First-principles data

When the band of the antisymmetric N-C stretch of CH3 bonded to N (mixed with the skeletal bend at Si bonded to two C and two N; rock of CH3 bonded to N; one mode per cell) at the reacting site after the step N-H* + SiMe3(NMe2) → N-SiMe2(NMe2)* + CH4 on (0001)-oriented β-Si3N4 with 6.0 NH2 and 6.0 NH surface species per nm² (lateral cell size 1.5 nm²) is calculated with GGA-PBEsol (remark: not checked against measurements; the product may have lower forms), the infrared intensity (per cell, field normal to the surface) is 3.4 km/mol.
We ran r2SCAN+rVV10 on rescaled rev-vdW-DF2 geometries on Hf substituting for one Ir atom 4.6 Å beneath the stepped Ir(211) surface (remark: the same calculation in rev-vdW-DF2 missed its lab check on pure metals) and found that its substitution energy (Hf taken from solid Hf, Ir returned to solid Ir) is -2.45 eV.
When a complex of a gallium vacancy defect and nitrogen incorporated on the arsenic sublattice (Vac_Ga–N_As) in cubic GaAs (charge -1, spin 1, about Cs symmetry, nucleus: As with 4 Ga at 2.45 to 2.49 Å, 4.09 Å from the atom with the most spin, mean of 2 alike) is calculated with DD-PBE0 on HSE06 geometries (remark: the isotropic part lacks core polarization), the isotropic ⁷⁵As hyperfine coupling a is 12.4 MHz and the axial ⁷⁵As hyperfine coupling b (A∥ = a + 2b) is 7.75 MHz.
When an N atom (in C2H6N; bonded to 2 C, and to 2 W of the surface) of reacted Ta(NMe2)5 (split into C8H24N4Ta (on W) and C2H6N (on W)) on bare W(110) slab (surface coverage 0.88 nm⁻²) is calculated with r2SCAN+rVV10 (remark: other products may be lower), the bond length N-C is 1.47 Å, the shortest bond length N-W (to the surface) is 2.24 Å, the longest bond length N-W (to the surface) is 2.28 Å and the height above the adsorbate-free surface's top heavy atom is 1.7 Å.
When the reaction [C5H4N]* + Mo(NtBu)2(NMe2)2 → NMe2* + [C5H4N]Mo(NtBu)2(NMe2)* (Mo(NtBu)2(NMe2)2 = bis(tert-butylimido)bis(dimethylamido)molybdenum) at a full inhibitor layer of pyridine (bound by pyridine → C5H4N* + ½ H2; 4.6 per nm²) on Mo(110) (clean surface) (supercell area 1.54 nm², p_gas = 10 Pa) is calculated with transition-state theory on optB88-vdW//r2SCAN+rVV10 (remark: not checked against measurements; from a constrained structure, not a true saddle; with estimated vibrations), the log10 of the rate constant of the reaction from the adsorbed state in s⁻¹ (250 °C) is -41.7.
We ran r²SCAN on carbon incorporated on the nitrogen sublattice (C_N) in Si2N2O (Cmc21) (defect charge of +1) (remark: such values missed their lab check) and found that its initial-state O 1s binding-energy shift from the perfect crystal (one atom 2.8 Å from the defect's centre, the higher in value of 2 sorts there) is 0.96 eV, its initial-state N 1s binding-energy shift from the perfect crystal (one atom 2.9 Å from the defect's centre, the lower in value of 2 sorts there) is 0.76 eV and its initial-state N 1s binding-energy shift from the perfect crystal (one atom 2.9 Å from the defect's centre, the higher in value of 2 sorts there) is 0.84 eV.
When the reaction O-H* + Mo(NtBu)2(NMe2)2 → O-Mo(NtBu)(NHtBu)(NMe2)2* (Mo(NtBu)2(NMe2)2 = bis(tert-butylimido)bis(dimethylamido)molybdenum) on Cu2O(100) surface bearing 5.6 bridging OH groups per nm², representing the native oxide of copper (lateral cell area: 1.43 nm²) is calculated with r2SCAN+rVV10 (remark: this method missed its lab check on barriers; a higher saddle may lie on the way; an unconfirmed saddle), the activation barrier (from the adsorbed state) is 0.73 eV and the transition-state energy (relative to the separated reactants) is -0.62 eV.
When Mg3Pd (P63/mmc) (r2SCAN structure) is calculated with HSE06 + Boltzmann transport with a constant mean free path (remark: not checked against measurements), the transverse orbital magnetoresistance Δρ/ρ (averaged over three axes, with field times mean free path at 100 T nm) is 2.9 %, the transverse orbital magnetoresistance Δρ/ρ (averaged over three axes, with field times mean free path at 1000 T nm) is 47 %, the longitudinal orbital magnetoresistance Δρ/ρ (averaged over three axes, with field times mean free path at 100 T nm) is 1.6 % and the longitudinal orbital magnetoresistance Δρ/ρ (averaged over three axes, with field times mean free path at 1000 T nm) is 25 %.